Calculated properties

compound, symmetry, system, functional, remark, result
amorphous In-Zn oxide (In:Zn = 1:1), -, O atom (of those within 4 Å) whose 1s level changes most at interstitial H (charge -1), HSE06 ΔSCF on r2SCAN geometries, "not checked against measurements; a learned potential made the glass; without the cell's charged background, about 0.2 eV higher per unit of positive charge; some sites may ionize in a larger cell; some sites aren't minima in HSE06; some sites include a lasting rearrangement of the glass; most sites probably have a lower form", "core-level O 1s binding-energy shift (relative to its element's mean in the defect-free film, mean over the 7 sites where it's bonded to 1 In and 3 Zn) -0.09 eV"
tetragonal (P42/nmc) ZrO2 with La on 6.25% of the cation sites and Ta on 6.25% of the cation sites, -, "clamped to the polar phase's (001) plane at 0% biaxial strain, in its own lowest orientation, one quasi-random Zr28La2Ta2O64 cell", DFT-r2SCAN, the same calculation in r2SCAN+rVV10 missed its lab check, energy relative to the polar Pca21 film 11.5 meV per formula unit
La-doped polar orthorhombic HfO2 (Pca2₁) with La on 6.25% of cation sites and charge-compensating vacancies on 1.56% of O sites, -, "lattice-matched to the polar phase's (001) plane under +2% biaxial strain, own minimum-energy orientation, cation disorder from a single Hf30La2O63 SQS", r2SCAN+rVV10, -, volume per cation site 34.46 Å³; mean in-plane stress (positive if tensile) 5.2 GPa
"Sb-doped InP (F-43m, 6.1×10²⁰ cm⁻³, 3.12% of P sites substituted)", -, "without spin-orbit coupling, r2SCAN+rVV10 cell size and shape kept as before doping, periodically spaced neutral dopants", DFT-r2SCAN, the same calculation in HSE06 missed its lab check, theoretical change in the band gap on doping (between the host-like band edges) -0.035 eV
a-In–Ga–Zn–O with cation ratio In:Ga:Zn = 1:1:4, -, "Zn atom (bonded to 4 O; 3.68 Å from the defect) at an O vacancy holding two H (charge +2; as one H on metal and a hydroxyl; the missing O was bonded to 2 In and 2 Zn; nearest metals In at 1.9 Å, Zn at 2.1 Å, Zn at 2.2 Å, Ga at 3.1 Å and In at 3.2 Å)", DFT-r2SCAN, such values missed their lab check; a learned potential made the glass, quadrupole coupling C_Q of ⁶⁷Zn 17.1 MHz; field-gradient asymmetry η 0.86
cuprous oxide, No. 224, "Cu vacancy defect next to a Na-on-Cu substitution, charge -1, atom: Cu with 2 O at 1.83 to 1.86 Å, 2.9 Å from the defect", HSE06 ΔSCF on r2SCAN geometries, "such values missed their lab check, which had only other elements", core-level Cu 2p binding-energy shift (relative to the perfect crystal) -0.60 eV
Lu-doped polar orthorhombic ZrO2 (Pca2₁) with Lu on 6.25% of cation sites and charge-compensating vacancies on 1.56% of O sites, -, "lattice-matched to the polar phase's (111) plane under +2% biaxial strain, own minimum-energy orientation, cation disorder from a single Zr30Lu2O63 SQS", r2SCAN+rVV10, -, volume per cation site 34.87 Å³; mean in-plane stress (positive if tensile) 5.9 GPa
hydrogen-terminated 4H-SiC(11-20) surface, -, "reaction Al(CH3)3(g) + H* → Al(CH3)2* + CH4(g) (exchange with a surface group; the two bonds swap partners) at a surface Si atom, periodic cell with a 1.07 nm² cross section", r2SCAN+rVV10, not checked against measurements, "activation barrier (from the adsorbed state) 1.63 eV; transition-state energy (relative to the separated reactants) 0.97 eV; reverse barrier (from the adsorbed products) 1.35 eV; overall barrier (largest rise from any state to a later one, desorption included) 1.63 eV"